First-principles data

AlFI2 adsorbed on an aluminum-terminated γ-TiAl(110) slab by rev-vdW-DF2 (remark: some starts fell apart, so it may be short-lived) -> smallest bond length between Al of the adsorbate and Ti of the surface 2.68 Å, shortest bond from adsorbate Al to surface Al 2.73 Å, smallest bond length between F of the adsorbate and Al of the surface 1.88 Å, smallest bond length between I of the adsorbate and Al of the surface 2.91 Å, Al–F bond length in the adsorbate 1.86 Å, length of the longest Al-I bond within the adsorbed species 2.70 Å